{"compound": "Sc7NiI12", "space_group": "R-3", "method": "r2SCAN+rVV10", "energy of formation [eV/atom]": -1.27}
{"compound": "MoZr3Si4O16", "space_group": "P-4m2", "system": "spin-restricted", "method": "r2SCAN", "energy of formation [eV/atom]": -3.10}